crystal  space group  system  method  remark  energy of substitution [eV]
ordered Ba0.5Sr0.5GaAl  P4mm  substitutional germanium on the gallium site (site 1 of 2), 1 in every 8 substituted  r2SCAN  -  0.00
ZrGeO4 (zirconium germanate)  C2/c  substitutional indium on the germanium site, 1 in every 4 substituted  MACE-MPA-0 (machine-learned potential)  -  2.20
GeSi8C  Imm2  substitutional arsenic on the silicon site (site 5 of 8), 1 in every 40 substituted  HSE06  -  0.36
Bi3Sb3S2Te7  P1  substitutional selenium on the tellurium site (site 1 of 7), 1 in every 14 substituted  r2SCAN+D3(BJ)  doubtful: it includes the strain energy of another functional's geometry  -0.31
MgLa2Al  P4/mmm  substitutional zinc on the aluminum site, 1 in every 8 substituted  AM05  doubtful: it includes the strain energy of another functional's geometry  0.11
Mg2Pt3Si  R-3m  substitutional copper on the magnesium site, 1 in every 8 substituted  PET-OMat-S (machine-learned potential)  -  1.52
Np2Pt2In  P4/mbm  substitutional hafnium on the neptunium site, 1 in every 12 substituted  PBEsol  not the ground state  -1.49
Hg3ZnTe4  I-42m  Cd substituting for Hg (site 1 of 2), 1 in 12  WC  doubtful: it includes the strain energy of another functional's geometry  -0.49
rhombohedral antimony  R-3m  titanium on a lattice site, 1 in every 32 substituted  PET-OMat-S (machine-learned potential)  -  0.76
NiB (nickel monoboride)  Cmcm  substitutional lithium on the nickel site, 1 in every 12 substituted  PBEsol  -  0.83
ordered Cu2Te0.5Se2.5  Pmmn  substitutional sulfur on the selenium site (next to 4 Cu), 1 in every 20 substituted  PET-OMat-S (machine-learned potential)  -  -0.12
monoclinic Ga2S3  Cc  As substituting for S (site 1 of 3), 1 in 24  r2SCAN  -  2.00
SrAuCuGe2  I-4m2  substitutional silicon on the germanium site, 1 in every 10 substituted  optB88-vdW  doubtful: it includes the strain energy of another functional's geometry  -0.04
Cs4KCuO2Se  P4/mmm  substitutional bromine on the selenium site, 1 in every 4 substituted  PBEsol  -  -0.14
1T-TiS2  P-3m1  Sb substituting for S, 1 in 18  LDA  -  2.15
Co2FeSi  Fm-3m  Zn substituting for Si, 1 in 8  r2SCAN  -  0.70